Computed values

- InGaZnO<sub>4</sub> (R3m) containing 1.4×10²¹ cm⁻³ of W_Ga defects (11.1% of Ga sites), crystal with Ga and Zn in separate layers, periodic array of neutral dopants, at the undoped r2SCAN lattice, site symmetry m: r2SCAN meta-GGA (remark: not checked against measurements; another form is close in energy, and other methods may prefer it) total magnetic moment per dopant 2.01 μ_B, average relative lattice constant change expected on relaxing the supercell 0.541 %, lattice strain Δc/c₀ at zero stress 0.404 %, strain ⊥ c expected on cell optimisation 0.609 %, fractional lattice constant change divided by dopant number density 3.97 Å3, calculated band gap change due to dopant-induced lattice strain alone -0.059 eV
- monoclinic ZrO<sub>2</sub>, substitutional aluminum on the zirconium site complexed with an oxygen vacancy defect, most stable geometry for each charge state: HSE06 hybrid DFT (remark: not checked against measurements) relaxation volume in charge state 0 -3.3 Å3